Computed values

crystal & case & functional & remark & IR band intensity per simulation cell (electric field along the surface normal) [km/mol] \\
\hline
α-cristobalite SiO$_{2}$(101) slab bearing 4.9 single silanols (≡Si-OH) per square nanometer of surface & band of the torsion of OH bonded to Si (2 modes per cell) at the reacting site after the step O-H* + Hf(OMe)4 → O-Hf(OMe)3* + MeOH, 1.6 nm² cell & r2SCAN+rVV10 & not checked against measurements; the product may have lower forms & 13 \\